With r2SCAN+rVV10, we obtain for H/4H-SiC(11-20) at 11.2 H per nm², starting from the bare surface (1.07 nm^2 surface supercell) (remark: from a provisional projection) a mean H-C ICOHP for added H bonded to 1 C of -8.04 eV and an average covalent bond order ICOBI between H and C for newly added H bonded to 1 C of 0.90.